First-principles data

Calculations on the reaction MoOF3* + H2 → MoHOF2* + HF on amorphous MoO3 with 4.1 OH per nm² (a model of molybdenum's native oxide), carrying the product of O-H* + MoOF4 → O-MoOF3* + HF (1.46 nm² cell, gas at 10 Pa) with transition-state theory on optB88-vdW//r2SCAN+rVV10 (remark: not checked against measurements; from a constrained structure, not a true saddle; one patch of a glass that a learned potential made; the precursor's own reaction is doubtful; with estimated vibrations) yield a log10 of the site-normalized net reaction rate in s⁻¹ at 150 °C, with competing channels neglected of -12.9, a log10 of the site-normalized net reaction rate in s⁻¹ at 250 °C, with competing channels neglected of -9.7, a log10 of the site-normalized net reaction rate in s⁻¹ at 350 °C, with competing channels neglected of -7.5 and a log10 of the site-normalized net reaction rate in s⁻¹ at 450 °C, with competing channels neglected of -5.9.
Calculations on the reaction Ta(NMe2)5 → Ta(NMe2)4* + NMe2* (Ta(NMe2)5 = pentakis(dimethylamido)tantalum) on distorted bare cubic TaN(100) surface (A = 1.54 nm² per cell) with optB88-vdW//r2SCAN+rVV10 (remark: r2SCAN+rVV10 missed its lab check on barriers; a higher saddle may lie on the way; a structure isn't fully relaxed; its electronic state is in doubt; the ideal slab's distortion is peculiar to this cell; the saddle covers only part of the step; the saddle may be that of another motion) yield a TS energy relative to separated reactants of -2.34 eV and a largest step barrier relative to a minimum on the path of 1.88 eV.
Calculations on the reaction C6H6O3P* + H* → PhPO3H2 at a full inhibitor layer of phenylphosphonic acid (bound by PhPO3H2 + OH* → PC6H5O3* + H* + H2O; 3.3 per nm²) on amorphous HfO2 with 6.7 OH per nm² (1.19 nm² cell) with r2SCAN+rVV10 (remark: this method missed its lab check on layers' densities and losses; one patch of a glass that a learned potential made) yield a reaction energy with products at infinite separation of 4.35 eV.
Calculations on the initial uptake of tricarbonyl(trimethylenemethane)ruthenium with no inhibitor on bare Ru(0001) versus hydroxylated rutile SnO2(110), with 4.7 terminal OH and 4.7 bridging OH per nm² (at 10 Pa precursor) with transition-state theory on rev-vdW-DF2//r2SCAN+rVV10 (no better than guessing on published processes) (remark: this method missed its lab check on sticking probabilities; first steps on ideal surfaces, not a film's selectivity; the limits are for a further step that takes 1 s or no time; this approach missed its lab check on selectivity; uptake on Ru(0001) may be too high) yield a lower bound on log10 of the ratio of uptake rates, Ru(0001) to SnO₂, at 150 °C of 13.5, a lower bound on log10 of the ratio of uptake rates, Ru(0001) to SnO₂, at 250 °C of 11.8, a lower bound on log10 of the ratio of uptake rates, Ru(0001) to SnO₂, at 350 °C of 10.7, a log10(uptake rate on Ru(0001) / uptake rate on SnO₂) at 150 °C, upper limit of 17.7, a log10(uptake rate on Ru(0001) / uptake rate on SnO₂) at 250 °C, upper limit of 15.9 and a log10(uptake rate on Ru(0001) / uptake rate on SnO₂) at 350 °C, upper limit of 13.9.